Calculations on WMoTe4 in P-6m2, No. 187 with PET-MAD-S 1.6+D3(BJ) (machine-learned potential) yield a bulk modulus of 35 GPa.